First-principles data

Calculations on NbZrSn2O8 [P-4m2] with PBEsol yield a formation energy from the elements of -2.34 eV/atom.